Computed values

Within r2SCAN + SOC, holes in anhydrite II (CaSO4) is found to have a thermoelectric power at 300 K and a carrier density of 1e+18 cm⁻³ of 713 uV/K, a thermoelectric power at 300 K and a carrier density of 1e+19 cm⁻³ of 515 uV/K, a thermoelectric power at 300 K and a carrier density of 1e+20 cm⁻³ of 319 uV/K and a thermoelectric power at 300 K and a carrier density of 1e+21 cm⁻³ of 148 uV/K.
Holes in CsLiSO4 [Pnma] was studied in r2SCAN + SOC, where its thermoelectric power at 300 K and a carrier density of 1e+18 cm⁻³ equals 718 uV/K, its thermoelectric power at 300 K and a carrier density of 1e+19 cm⁻³ equals 519 uV/K, its thermoelectric power at 300 K and a carrier density of 1e+20 cm⁻³ equals 322 uV/K and its thermoelectric power at 300 K and a carrier density of 1e+21 cm⁻³ equals 137 uV/K.